The (001) surface of cryolite-type ScNa₃Cl₆ was studied in r2SCAN, where its surface energy σ equals 0.25 J/m^2.
Within r2SCAN, the (210) surface of Cr₄GaCuSe₈ (F4̄3m, no. 216) is found to have a surface energy σ of 0.71 J/m^2.
The (001) surface of ZrSe₃ (zirconium triselenide) (P2₁/m, no. 11) was studied in r2SCAN+rVV10, where its surface energy σ equals 0.17 J/m^2.
Within r2SCAN, the (121) surface of Th₂B₂C₃ (Pnnm, no. 58) is found to have a surface energy σ of 1.19 J/m^2.
Within r2SCAN, the (103) surface of Zn₂TeS (I4̄2d, no. 122) is found to have a surface energy σ of 0.51 J/m^2.
The (101̄1) surface of BaLiP (P6₃/mmc, no. 194) was studied in r2SCAN (remark: may be polar), where its surface energy σ equals 0.86 J/m^2.
Within r2SCAN, the (213̄) surface of Pt₆Si₅ (P2₁/m, no. 11) is found to have a surface energy σ of 1.58 J/m^2.
Within r2SCAN, the (213̄1) surface of Pd₂Li₆Si (R3̄m, no. 166) is found to have a surface energy σ of 0.86 J/m^2.
Within r2SCAN, the (001) surface of K2NiF4-type K2CoF4 (I4/mmm) is found to have a surface energy σ of 0.23 J/m^2.
Within r2SCAN, the (101̄4) surface of ThBaN₂ (R3̄m, no. 166) is found to have a surface energy σ of 0.52 J/m^2.
Within r2SCAN+rVV10, the (110) surface of Al₂SiTe (I4̄2d, no. 122) is found to have a surface energy σ of 0.84 J/m^2.
The (111) surface of ZnPd₃Eu₃As₄ (Pmmm, no. 47) was studied in r2SCAN, where its surface energy σ equals 0.77 J/m^2.
The (112) surface of NiTa₃B₃ (Cmcm, no. 63) (spin-unpolarized) was studied in r2SCAN, where its surface energy σ equals 3.69 J/m^2.
Within r2SCAN, the (101̄0) surface of Mn₃Ta (P3m1, no. 156) is found to have a surface energy σ of 2.27 J/m^2.
Within r2SCAN, the (110) surface of AlMg₂AgSe₄ (I4̄2m, no. 121) is found to have a surface energy σ of 0.50 J/m^2.
Within r2SCAN, the (011̄1) surface of hexagonal lanthanum oxide (P3̄m1, no. 164) is found to have a surface energy σ of 0.76 J/m^2.